Computed values

CaFeO2Cl (C2/m) by DFT (r2SCAN) → mean atomic spin moment of iron including its induced spin density 4.77 Bohr magnetons
SrU2S5 (P2_1/c) by DFT (r2SCAN) → electron m* at 8° relative to the c axis 4.9 m_e, conduction-band effective mass along b 14 m_e, electron effective mass m* along a direction tilted 8° from the reciprocal axis a* 39 m_e
SrCdTi2O6 (C2/c) by DFT (r2SCAN) → atomic volume 15.2 A^3/atom
Hf4RuZn3 (P4/mmm) by DFT (r2SCAN) → reflectivity for light of wavelength 450 nm 53 %, reflectivity for light of wavelength 550 nm 54 %, reflectivity for light of wavelength 633 nm 60 %, reflectivity for light of wavelength 650 nm 60 %